Computed values

Compound, Space group, Case, Method, Result
trigonal SiP, "P3̄m1, no. 164", "+2% biaxial strain in the (0001) plane, other dimensions held", optB88-vdW, "energy relative to the unstrained cell 10.01 meV/atom; mean in-plane stress, positive in tension 3.634 GPa"
hexagonal RbBrF₂, "P6₃/mmc, no. 194", -1% biaxial strain in the (0001) plane, DFT (r2SCAN), "energy relative to the unstrained cell 0.315 meV/atom; mean in-plane stress, positive in tension -0.186 GPa"
monoclinic CaPb₂SnTe₄, "P2/m, no. 10", -1.2% uniaxial strain along [001], DFT (PBEsol), "energy relative to the unstrained cell 0.647 meV/atom; uniaxial stress, positive in tension -0.528 GPa"
monoclinic RbTlIn₂Cl₄, "P2/m, no. 10", +3.6% biaxial strain in the (010) plane, PET-OMAD-S (machine-learned potential), "energy relative to the unstrained cell 6.468 meV/atom; mean in-plane stress, positive in tension 0.872 GPa"
anatase TiO₂, "I4₁/amd, no. 141", +3% shear strain between [100] and [001], AM05, energy relative to the unstrained cell 1.167 meV/atom; shear stress 1.145 GPa
trigonal Mg₂CdO₃, "P3̄m1, no. 164", "+1.6% biaxial strain in the (10-10) plane, other dimensions held", mBEEF, "energy relative to the unstrained cell 5.835 meV/atom; mean in-plane stress, positive in tension 5.703 GPa"
B1 NaCl, -, +0.8% biaxial strain in the (110) plane, DFT-LDA, "energy relative to the unstrained cell 0.472 meV/atom; mean in-plane stress, positive in tension 0.461 GPa"
monoclinic KHS, "P2₁/m, no. 11", -1.2% biaxial strain in the (001) plane, DFT (r2SCAN), "energy relative to the unstrained cell 0.914 meV/atom; mean in-plane stress, positive in tension -0.542 GPa"
tetragonal ErFe₂Si₂, "I4/mmm, no. 139", "+2% biaxial strain in the (001) plane, other dimensions held", SevenNet-l3i5 (machine-learned potential), "energy relative to the unstrained cell 12.53 meV/atom; mean in-plane stress, positive in tension 6.594 GPa"
monoclinic HfZrS₄, "P2/m, no. 10", -2% uniaxial strain along [010], r2SCAN+rVV10, "energy relative to the unstrained cell 4.127 meV/atom; uniaxial stress, positive in tension -2.933 GPa"
hexagonal GaBr₂I, "P6₃/mmc, no. 194", -0.5% biaxial strain in the (11-20) plane, DFT (r2SCAN), "energy relative to the unstrained cell 0.085 meV/atom; mean in-plane stress, positive in tension -0.065 GPa"
cubic Cu₃N, -, "+2.4% biaxial strain in the (110) plane, other dimensions held", DFT (PBEsol), "energy relative to the unstrained cell 12.72 meV/atom; mean in-plane stress, positive in tension 6.186 GPa"